{"compound": "Ta3B4", "space_group": "Immm, orthorhombic", "method": "DFT-PBEsol", "remark": "not checked against measurements", "a-axis Drude plasma energy squared [eV²]": 43.5, "bb component of the squared intraband plasma frequency, (ħω_p,bb)² [eV²]": 35.5, "c-axis Drude plasma energy squared [eV²]": 31.9}